Calculations on Y2NiGe2 in C2/m, No. 12 with PET-OMat-S (machine-learned potential) yield a Hill shear modulus of 52.63 GPa, a VRH Young's modulus of 132.2 GPa, a highest Γ-point phonon frequency of the simulation cell of 247.6 cm^-1, a ν_H of 0.256, a longitudinal sound speed in the polycrystalline material of 5.021 km/s and a speed of sound (shear waves, polycrystal) of 2.877 km/s. With HSE06, we obtain for Sr4As2ClBr in P2/m, No. 10 a Hill shear modulus of 17.52 GPa, a VRH Young's modulus of 43.81 GPa, a ν_H of 0.250, a longitudinal sound speed in the polycrystalline material of 3.661 km/s, a speed of sound (shear waves, polycrystal) of 2.112 km/s and a Debye temperature (elastic) of 218.7 K. Calculations on Pb3Hg3SeTe4S in Cm, No. 8 with PET-OMAD-S (machine-learned potential) yield a Hill shear modulus of 7.19 GPa, a VRH Young's modulus of 19.95 GPa, a highest Γ-point phonon frequency of the simulation cell of 238.7 cm^-1, an excess enthalpy over a mechanical mixture of Cm Pb3Hg3SeTe5 and Cm Pb3Hg3SeS5 of 14.65 meV/atom, a ν_H of 0.387 and a longitudinal sound speed in the polycrystalline material of 2.242 km/s. With PET-OMat-S (machine-learned potential), we obtain for Mo2Mn2VCo in C2/m, No. 12 a Hill shear modulus of 91.24 GPa, a VRH Young's modulus of 242.2 GPa, a highest Γ-point phonon frequency of the simulation cell of 375.7 cm^-1, an excess enthalpy over a mechanical mixture of R-3m Mo2Mn3Co and R-3m Mo2V3Co of -45.53 meV/atom, a ν_H of 0.327 and a longitudinal sound speed in the polycrystalline material of 6.292 km/s. With PET-OMAD-S (machine-learned potential), we obtain for Sc2HfZr3Al6 in Imm2, No. 44 a Hill shear modulus of 50.39 GPa, a VRH Young's modulus of 127.9 GPa, a highest Γ-point phonon frequency of the simulation cell of 318.9 cm^-1, an excess enthalpy over a mechanical mixture of Imma ScZr2Al3 and Imma ScHf2Al3 of 1.255 meV/atom, a ν_H of 0.269 and a longitudinal sound speed in the polycrystalline material of 5.534 km/s. Calculations on ZrRhAs in F-43m, No. 216 with GAM yield a Hill shear modulus of 52.58 GPa, a VRH Young's modulus of 138.9 GPa, a C11 of 175.7 GPa, a C12 of 106.2 GPa, a C44 of 69.45 GPa and a ν_H of 0.321. With PET-MAD-S 1.6 (machine-learned potential), we obtain for CaRuB in P4/nmm a Hill shear modulus of 38.51 GPa, a VRH Young's modulus of 91.00 GPa, a C11 of 136.1 GPa, a C12 of 24.22 GPa, a C13 of 17.86 GPa and a C33 of 64.52 GPa. With PET-OMat-S (machine-learned potential), we obtain for Y6Ni2LiCu3Al6 in P-6, No. 174 a Hill shear modulus of 31.98 GPa, a VRH Young's modulus of 83.86 GPa, a highest Γ-point phonon frequency of the simulation cell of 384.1 cm^-1, an excess enthalpy over a mechanical mixture of P-62m Y3NiCu2Al3 and P-62m Y3NiLi2Al3 of -0.213 meV/atom, a ν_H of 0.311 and a longitudinal sound speed in the polycrystalline material of 4.897 km/s. With PET-OMat-S (machine-learned potential), we obtain for MnAl5 in P6322 a Hill shear modulus of 64.25 GPa, a VRH Young's modulus of 158.3 GPa, a C11 of 179.5 GPa, a C12 of 52.96 GPa, a C13 of 57.37 GPa and a C33 of 192.8 GPa. Calculations on Ba2SrAg in Pnma with MACE-MPA-0 (machine-learned potential) yield a Hill shear modulus of 6.38 GPa, a VRH Young's modulus of 16.52 GPa, a ν_H of 0.295, a longitudinal sound speed in the polycrystalline material of 2.299 km/s, a speed of sound (shear waves, polycrystal) of 1.239 km/s and a Debye temperature (elastic) of 114.1 K. With PET-OMat-S+D3(BJ) (machine-learned potential), we obtain for AgZnPS4 in I-4, No. 82 a Hill shear modulus of 13.97 GPa, a VRH Young's modulus of 37.47 GPa, a C11 of 53.57 GPa, a C12 of 24.53 GPa, a C13 of 37.09 GPa and a C33 of 53.82 GPa. With r²SCAN, we obtain for CsRbH2Cl4 in I422 a Hill shear modulus of 5.93 GPa, a VRH Young's modulus of 15.58 GPa, a C11 of 22.10 GPa, a C12 of 13.38 GPa, a C13 of 9.47 GPa and a C33 of 18.74 GPa.